First-principles data

KBrCl$_{2}$ (space group R$\bar{3}$m) (+3% shear strain between [1-100] and [0001]) was studied in HSE06, where its calculated direct gap E$_{g}$,dir equals 4.003 eV, its strain-induced change in total energy equals 0.058 meV per atom and its τ equals 0.016 GPa.

SrCoO$_{6}$Br (space group P312) (+1% uniaxial strain along [0001], other dimensions held) was studied in r2SCAN, where its strain-induced change in total energy equals 0.586 meV per atom and its uniaxial stress σ (positive in tension) equals 1.507 GPa.

Within SevenNet-0 (machine-learned potential), ordered CdS$_{0.25}$Se$_{0.25}$Te$_{0.5}$ (space group Cm) is found to have a lowest zone-center optical phonon frequency (negative if imaginary) of 29.23 cm-1.

In$_{3}$ScAl$_{2}$Sb$_{6}$ (space group Pmm2) was studied in LDA, where its hole effective mass (harmonic mean over directions) equals 0.127 m₀.

ordered Hg$_{0.25}$Mg$_{0.75}$O (space group P$\bar{4}$m2) was studied in MACE-MPA-0 (machine-learned potential), where its elastic modulus C$_{44}$ equals 51.56 GPa, its Poisson's ratio (Hill) equals 0.345, its speed of sound (longitudinal, polycrystalline) equals 5.325 km/s, its transverse wave speed c$_{T}$ in a polycrystalline solid equals 2.592 km/s and its Θ$_{D}$ (elastic) equals 363.9 K.

Ag$_{2}$ZnSiO$_{4}$ (space group Pc) (-3% biaxial strain in the (001) plane) was studied in r2SCAN, where its lowest zone-center optical phonon frequency (negative if imaginary) equals 35.36 cm-1.

LaZn2AlGe (space group Imm2) was studied in PBEsol (remark: without LO-TO splitting), where its highest optical phonon frequency at Γ equals 282 cm-1.

Within WC, KBeSb (space group P6$_{3}$/mmc) (remark: without LO-TO splitting) is found to have a highest optical phonon frequency at Γ of 502 cm-1.